When trigonal Al2NP (P3m1) is calculated with r2SCAN meta-GGA, the volume per atom is 14.9 Å³ per atom.

When tetragonal Sc2AsPO8 (I-4m2) (+0.75% biaxial strain in the (001) plane) is calculated with r2SCAN meta-GGA, the volume per atom is 11.2 Å³ per atom.